Computed values

TaReMoP3 (Cm, No. 8) was studied in HSE06 (remark: doubtful: it includes the strain energy of another functional's geometry), where its formation energy equals -0.68 eV/atom.
ZrWAg (P4/nmm, No. 129) was studied in PBEsol, where its formation energy equals -0.03 eV/atom.
NbCu2Al3 (P4/mmm, No. 123) was studied in PBEsol, where its formation energy equals -0.22 eV/atom.
Ga4N3As (Pmm2, No. 25) was studied in LDA (remark: doubtful: it includes the strain energy of another functional's geometry), where its formation energy equals -0.46 eV/atom.
Within MACE-MPA-0 (machine-learned potential), Sc9HfZr2 (Immm, No. 71) is found to have a formation energy of 0.05 eV/atom.
InGa2AlP4 (P-42m) was studied in r²SCAN+D3(BJ) (remark: doubtful: it includes the strain energy of another functional's geometry), where its formation energy equals -0.51 eV/atom.
ordered Mg0.5Zn0.5RuGa (P-3m1, No. 164) was studied in LDA, where its formation energy equals -0.20 eV/atom.
CoGe2 (cobalt digermanide) (I4/mcm, No. 140) was studied in MACE-MPA-0 (machine-learned potential), where its formation energy equals -0.11 eV/atom.
Within SevenNet-0 (machine-learned potential), Ba2Sr4ZrO8 (I4/mmm, No. 139) is found to have a formation energy of -2.83 eV/atom.
Within r²SCAN+SOC, Na2AcYS4 (P2/m, No. 10) is found to have a formation energy of -2.12 eV/atom.
Ga4NPSbAs (I-4, No. 82) was studied in PBEsol, where its formation energy equals -0.23 eV/atom.
Within mBEEF, La3YO (Pm-3m, No. 221) is found to have a formation energy of -1.24 eV/atom.
LaYAuZn (F-43m, No. 216) was studied in mBEEF, where its formation energy equals -0.66 eV/atom.
SrCuZn2Sn (Imm2, No. 44) was studied in r²SCAN, where its formation energy equals -0.28 eV/atom.
As measured, TiS (P63/mmc) has a formation enthalpy of -282.1 kJ/mol (298.15 K). Within SevenNet-0 (machine-learned potential), TiS (titanium monosulfide) (P63/mmc, No. 194) is found to have a formation energy of -1.44 eV/atom.
Within r²SCAN+D3(BJ)-ATM, Na2Sn2O5 (C2/m, No. 12) (remark: doubtful: it includes the strain energy of another functional's geometry) is found to have a formation energy of -1.67 eV/atom.
Au5In (P4/mmm, No. 123) was studied in r²SCAN, where its formation energy equals -0.07 eV/atom.
Within PET-MAD-S 1.6 (machine-learned potential), NaBiSSe (R3m, No. 160) is found to have a formation energy of -0.88 eV/atom.
Cs2MgTiTe4 (I-42m) was studied in LDA (remark: doubtful: it includes the strain energy of another functional's geometry), where its formation energy equals -0.86 eV/atom.
Within r²SCAN, Sc2RuCo (P4/mmm) is found to have a formation energy of -0.44 eV/atom.
Within r²SCAN+rVV10, LaNiSi2 (R-3m, No. 166) is found to have a formation energy of -0.81 eV/atom.
Within HSE06, CaAs2 (Cmcm, No. 63) (remark: doubtful: it includes the strain energy of another functional's geometry) is found to have a formation energy of -0.74 eV/atom.
Within r²SCAN+rVV10, Mg4ZrAg (P4/mmm, No. 123) is found to have a formation energy of -0.07 eV/atom.
Na4H4TeSSe2 (Cm, No. 8) was studied in r²SCAN+D3(BJ)-ATM+SOC, where its formation energy equals -0.69 eV/atom.
Within r²SCAN+SOC, SrLaAuIn (F-43m, No. 216) is found to have a formation energy of -0.65 eV/atom.
Within PBEsol, TiRuPtAl (P4mm, No. 99) is found to have a formation energy of -0.88 eV/atom.
Zr2SnPtTe8 (P3m1, No. 156) was studied in rVV10, where its formation energy equals -0.52 eV/atom.
Within PBEsol+D3(BJ), Mg2Cd5Se7 (R3m, No. 160) (remark: doubtful: it includes the strain energy of another functional's geometry) is found to have a formation energy of -0.66 eV/atom.
Within PBEsol, Sr2AgCuAs2 (P-6m2) is found to have a formation energy of -0.78 eV/atom.
Within HSE06, MnNi5 (P-6m2, No. 187) is found to have a formation energy of -0.04 eV/atom.
InGaAl4Te6 (Cm, No. 8) was studied in r²SCAN+D3(BJ), where its formation energy equals -0.43 eV/atom.
ordered Mg0.5Hg0.5SiSb2 (I-4, No. 82) was studied in HSE06 (remark: doubtful: it includes the strain energy of another functional's geometry), where its formation energy equals -0.02 eV/atom.